Relaxed structures from a DFT study of CoCp2 adsorbed on bare monoclinic HfO2(-111)

They can include metastable forms and reference structures, such as a clean host or a free molecule. Learned potentials proposed many of the starting structures, and made any amorphous part.

A slab (C10CoH10Hf36O72, net moment 1 μB), relaxed in r2SCAN+rVV10 with the first 36 atoms held:
129
Lattice="11.8704 0 0 -4.9449 11.0328 0 0 0 30" pbc="T T F"
O 7.925 3.174 5
O 2.319 6.852 5
O -3.286 10.529 5
O 10.59 0.415 5.448
O 4.985 4.093 5.448
O -0.62 7.771 5.448
O 4.385 0.5 5.553
O -1.22 4.177 5.553
O 5.045 7.855 5.553
O 8.164 0.628 5.949
Hf 9.442 2.306 5.904
O 2.559 4.306 5.949
Hf 3.837 5.984 5.904
O -3.046 7.983 5.949
Hf -1.768 9.662 5.904
O 1.771 1.988 6.135
O 8.036 5.665 6.135
O 2.431 9.343 6.135
Hf 3.791 2.556 6.16
Hf -1.815 6.234 6.16
Hf 4.451 9.911 6.16
Hf 6.25 0.095 6.445
Hf 0.579 0.316 6.425
Hf 0.645 3.773 6.445
Hf 6.844 3.994 6.425
Hf 6.91 7.45 6.445
Hf 1.239 7.671 6.425
O 5.826 2.099 6.943
O 0.221 5.776 6.943
O 6.486 9.454 6.943
O -0.571 2.208 7.154
O 5.695 5.886 7.154
O 0.089 9.564 7.154
O 8.513 3.061 7.492
O 2.908 6.738 7.492
O -2.697 10.416 7.492
O 3.737 2.902 8.131
O -1.87 6.574 8.13
O 4.398 10.243 8.131
O 6.638 0.179 8.495
O 1.031 3.858 8.499
O 7.298 7.537 8.496
O 0.228 0.261 8.734
O 6.492 3.941 8.733
O 0.886 7.619 8.734
Hf 5.482 2.025 9.03
Hf -0.12 5.705 9.045
Hf 6.148 9.374 9.033
O 4.211 0.433 9.18
O -1.389 4.105 9.203
O 4.873 7.785 9.2
Hf -0.285 2.238 9.269
Hf 5.982 5.919 9.27
Hf 0.371 9.595 9.271
Hf 8.539 3.537 9.497
Hf 2.931 7.205 9.504
Hf -2.671 10.898 9.497
O 9.64 1.667 9.564
O 4.045 5.347 9.58
O -1.565 9.032 9.585
Hf 8.374 0.08 9.735
Hf 2.762 3.763 9.748
Hf -2.831 7.431 9.75
O 1.766 1.843 10.044
O 8.028 5.515 10.047
O 2.423 9.188 10.046
O 7.217 1.916 10.276
O 1.623 5.598 10.281
O -3.988 9.274 10.283
O 4.511 2.879 10.645
O -1.11 6.56 10.639
O 5.181 10.24 10.646
O -0.27 2.678 11.28
O 6.022 6.418 11.275
O 0.412 10.123 11.268
O 8.828 3.556 11.609
O 3.23 7.241 11.635
O -2.386 10.937 11.618
O 8.038 0.004 11.824
O 2.421 3.69 11.842
O -3.167 7.364 11.852
Hf 1.411 1.787 12.345
Hf 7.609 2.001 12.326
Hf 7.679 5.459 12.341
Hf 2.077 9.139 12.308
Hf -3.597 9.37 12.332
Hf 2.002 5.692 12.37
O 0.852 7.491 12.496
Hf 4.468 3.23 12.611
O 6.489 3.792 12.618
Hf -1.145 6.892 12.64
Hf 5.125 10.579 12.615
O 0.222 0.117 12.658
O 0.063 5.141 12.716
Hf -1.196 3.474 12.848
O 6.359 8.836 12.845
O 5.704 1.481 12.866
Hf 5.09 7.153 12.858
Hf -0.528 10.837 12.861
O 9.465 1.598 13.235
O 3.92 5.258 13.202
O -1.743 8.99 13.244
O 3.268 1.69 13.335
O -2.355 5.33 13.323
O 3.925 9.042 13.327
O 0.327 2.619 13.774
O 6.601 6.279 13.775
O 0.993 9.947 13.76
H 0.983 8.37 15.236
C 1.777 6.264 15.315
H 2.849 6.393 15.29
C 0.797 7.315 15.384
C -0.497 6.716 15.498
C 1.106 5.041 15.591
H -1.431 7.248 15.618
H 1.545 4.056 15.651
C -0.29 5.323 15.727
H -1.061 4.593 15.925
Co 0.756 6.322 17.173
H 1.642 8.658 18.439
H 3.232 6.489 18.598
C 1.314 7.648 18.635
C 2.162 6.503 18.738
C 1.327 5.382 18.927
C -0.035 7.247 18.898
H -0.9 7.892 18.899
H 1.645 4.352 18.988
C -0.035 5.845 19.032
H -0.9 5.217 19.182

A slab (C10CoH10Hf36O72, net moment 1 μB), relaxed in r2SCAN+rVV10 with the first 36 atoms held:
129
Lattice="11.8704 0 0 -4.9449 11.0328 0 0 0 30" pbc="T T F"
O 7.925 3.174 5
O 2.319 6.852 5
O -3.286 10.529 5
O 10.59 0.415 5.448
O 4.985 4.093 5.448
O -0.62 7.771 5.448
O 4.385 0.5 5.553
O -1.22 4.177 5.553
O 5.045 7.855 5.553
O 8.164 0.628 5.949
Hf 9.442 2.306 5.904
O 2.559 4.306 5.949
Hf 3.837 5.984 5.904
O -3.046 7.983 5.949
Hf -1.768 9.662 5.904
O 1.771 1.988 6.135
O 8.036 5.665 6.135
O 2.431 9.343 6.135
Hf 3.791 2.556 6.16
Hf -1.815 6.234 6.16
Hf 4.451 9.911 6.16
Hf 6.25 0.095 6.445
Hf 0.579 0.316 6.425
Hf 0.645 3.773 6.445
Hf 6.844 3.994 6.425
Hf 6.91 7.45 6.445
Hf 1.239 7.671 6.425
O 5.826 2.099 6.943
O 0.221 5.776 6.943
O 6.486 9.454 6.943
O -0.571 2.208 7.154
O 5.695 5.886 7.154
O 0.089 9.564 7.154
O 8.513 3.061 7.492
O 2.908 6.738 7.492
O -2.697 10.416 7.492
O 3.736 2.896 8.13
O -1.867 6.566 8.131
O 4.397 10.257 8.131
O 6.636 0.181 8.499
O 1.032 3.859 8.497
O 7.298 7.534 8.495
O 0.227 0.264 8.733
O 6.491 3.941 8.734
O 0.888 7.617 8.733
Hf 5.485 2.028 9.045
Hf -0.117 5.696 9.033
Hf 6.143 9.38 9.03
O 4.216 0.427 9.203
O -1.393 4.108 9.2
O 4.871 7.788 9.18
Hf -0.283 2.241 9.27
Hf 5.977 5.917 9.271
Hf 0.376 9.593 9.269
Hf 8.536 3.527 9.504
Hf 2.934 7.22 9.497
Hf -2.671 10.893 9.497
O 9.651 1.67 9.58
O 4.04 5.355 9.585
O -1.57 9.022 9.564
Hf 8.367 0.085 9.748
Hf -2.836 7.435 9.735
Hf 2.774 3.753 9.75
O 1.763 1.837 10.047
O 8.028 5.51 10.046
O 2.426 9.198 10.043
O 7.229 1.92 10.281
O 1.618 5.596 10.283
O -3.993 9.271 10.276
O 4.495 2.882 10.64
O -1.084 6.563 10.646
O 5.171 10.233 10.645
O -0.243 2.74 11.274
O 6.016 6.444 11.268
O 0.39 10.033 11.28
O 8.835 3.564 11.635
O 3.219 7.26 11.618
O -2.382 10.911 11.609
O 8.026 0.012 11.842
O -3.172 7.359 11.824
O 2.439 3.686 11.852
Hf 1.414 1.781 12.341
Hf 7.682 5.462 12.308
Hf 2.008 5.692 12.332
Hf 2.072 9.142 12.345
Hf -3.602 9.356 12.326
Hf 7.607 2.014 12.369
O 6.458 3.812 12.497
O 0.223 0.115 12.618
Hf 4.461 3.215 12.642
Hf -1.14 6.902 12.615
Hf 5.128 10.585 12.61
O 5.668 1.463 12.718
O 0.882 7.472 12.658
O 0.094 5.158 12.845
Hf -0.536 10.829 12.847
Hf -1.176 3.476 12.858
Hf 5.077 7.159 12.861
O 6.364 8.836 12.866
O 9.525 1.58 13.201
O 3.862 5.314 13.243
O -1.745 8.953 13.235
O 3.25 1.653 13.323
O -2.341 5.365 13.327
O 3.928 9.045 13.335
O 0.335 2.602 13.775
O 6.598 6.268 13.76
O 0.987 9.973 13.774
H 6.676 4.674 15.236
C 7.382 2.536 15.33
H 8.458 2.618 15.312
C 6.447 3.627 15.384
C 5.127 3.085 15.487
C 6.656 1.344 15.61
H 4.216 3.659 15.597
H 7.052 0.343 15.677
C 5.271 1.687 15.726
H 4.466 0.993 15.919
Co 6.345 2.648 17.177
H 7.232 4.981 18.447
H 8.812 2.805 18.617
C 6.899 3.973 18.642
C 7.742 2.823 18.751
C 6.902 1.706 18.937
C 5.547 3.578 18.896
H 4.685 4.226 18.891
H 7.215 0.676 19.001
C 5.54 2.175 19.03
H 4.672 1.551 19.175
